Calculated properties

B3 AlSb, Si interstitial, charge state +2
functional: PBEsol
radial distance R of the 4 nearest Al atoms from Si: 2.80 Å
Si–Al bond-stretching force constant (4 nearest Al neighbours): 1.9 eV/Å²
radial distance R of the 6 nearest Sb atoms from Si: 3.08 Å
Si–Sb bond-stretching force constant (6 nearest Sb neighbours): 0.7 eV/Å²